First-principles data

Mn3GaN (Pm-3m), +1.5% biaxial strain in the (001) plane by r2SCAN → net spin moment 1.75 μB per atom
GdBiV2O8 (I-4m2) by PBEsol+U → net spin moment 0.58 μB per atom
VSnSe4, two-dimensional (2D) nanosheet, in-plane uniaxial ε = -0.5%, ⊥ shortest lattice translation by PBEsol (remark: doubtful) → net spin moment 0.14 μB per atom
manganese thiophosphate (C2/m) by HSEsol (remark: not the ground state) → net spin moment 1.00 μB per atom
MnPt2Co (P3m1) by LDA (VWN) (remark: not the ground state) → net spin moment 1.05 μB per atom
nickelous iodide (C2/m) by r2SCAN → net spin moment 0.00 μB per atom
silver chromium disulfide (R3m), (10-11)-layered antiferromagnetic order by HSEsol → net spin moment 0.00 μB per atom
CrBi2S2Te2, two-dimensional (2D) nanosheet, biaxially strained in plane by +4.5% by PBEsol → net spin moment 0.57 μB per atom
FeAlF5 (Immm), uniaxial [010] strain of +2.25%, laterally clamped by PBEsol → net spin moment 0.57 μB per atom
Fe2Pd (I4/mmm) by PBE → net spin moment 1.94 μB per atom
Rb2Mn3GeF12 (R-3m) by r2SCAN → net spin moment 0.28 μB per atom
Ag4Cr3MnO8 (C2/m) by PBE+U → net spin moment 0.81 μB per atom
CoAgAl2 (P4/mmm) by LDA → net spin moment 0.12 μB per atom
W2CoNi (P4/mmm) by WC (remark: not the ground state) → net spin moment 0.11 μB per atom
KBaCoO3 (Cmce) by PBE+U → net spin moment 0.00 μB per atom
Mg3CoSi2O8 (Pmc2_1) by PBEsol → net spin moment 0.21 μB per atom
RhCu (P-6m2), (0001)-plane biaxial strain: +2% by PBEsol (remark: doubtful) → net spin moment 0.16 μB per atom
β-cobalt metal, ferromagnetic configuration by PBEsol → net spin moment 1.61 μB per atom [observed: Co (fcc, Fm-3m): saturation moment per atom = 1.7 μB (approximate value)]
paraelectric hexagonal yttrium manganate (P6_3/mmc) by LDA → net spin moment 0.80 μB per atom [observed: YMnO3 (hexagonal, P63cm): saturation moment per atom = 0.04 μB (in a saturating field, average per Mn over oxygen-deficient strained film on Al2O3 with coexisting ferromagnetic and antiferromagnetic regions, SQUID magnetometry)]
Li2CoGeO4 (P2/m), uniaxially strained by +2% along [010] by PBEsol → net spin moment 0.38 μB per atom
Eu2Zn15Ge2 (R-3m) by PBE+U → net spin moment 0.00 μB per atom
MnCoNi6 (P4/mmm), +1.5% biaxial strain in the (001) plane by PBE → net spin moment 1.15 μB per atom
K2CoSi2O6 (C2221) by r2SCAN → net spin moment 0.27 μB per atom
NiHgF3 (Pm-3m), (111)-layered antiferromagnetic order by BLYP+U → net spin moment 0.00 μB per atom
CsV3F10 (Pmma) by r2SCAN → net spin moment 0.00 μB per atom
rhombohedral lanthanum cobaltate by HSEsol → net spin moment 0.40 μB per atom [observed: LaCoO3 (perovskite, pseudocubic): saturation moment per atom = 0.7 μB (10 K, per Co, at 25 kOe in plane; epitaxial film, tensile-strained on SrTiO3/Si(100), SQUID magnetometry)]
VHfS2Se2, two-dimensional (2D) nanosheet, biaxially strained in plane by +1% by PBE (remark: doubtful) → net spin moment 0.18 μB per atom
CuV2O6 (C2/m) by BLYP → net spin moment 0.11 μB per atom
L12 SiNi3, keeping the PtNi3 lattice by PBEsol → net spin moment 0.00 μB per atom
BiFe2AlO6 (R3), (0001) in-plane biaxial strain of -2.4%, no out-of-plane cell relaxation by PBE → net spin moment 0.00 μB per atom
Fe2SiO4 (I-42m), on the lattice of Cu2SiO4 by LDA → net spin moment 1.01 μB per atom
LaFeGe (P-62m), keeping the ScFeGe lattice by r2SCAN → net spin moment 0.79 μB per atom